Calculated properties

crystal & case & theory & remark & energetically favoured charge state with E$_{F}$ at the top of the Al$_{0.25}$Ga$_{0.75}$N valence band [e] & thermodynamically stable charge state at E$_{F}$ = E$_{CBM}$ in Al$_{0.25}$Ga$_{0.75}$N [e] \\
\hline
V_O near the Al$_{2}$O$_{3}$/Al$_{0.25}$Ga$_{0.75}$N(0001) interface & 3.0 Å into the amorphous Al2O3 from interface 1, the Ga face, (0001), of Al0.25Ga0.75N against Al2O3, at a site bonded to 4 Al & HISS & one site in one model; shallow levels aren't counted; a lower structure may be missing & 2 & 0.00 \\